Calculated properties

We ran r2SCAN with semicore states on an O atom (bonded to 4 In at 2.06 to 2.57 Å) in amorphous InGaZnO4 of low density (4.75 g/cm³) (defect-free, quenched sample 3) (remark: such values missed their lab check; a learned potential made the glass) and found that its nuclear quadrupole coupling constant C_Q of ¹⁷O is 4.52 MHz.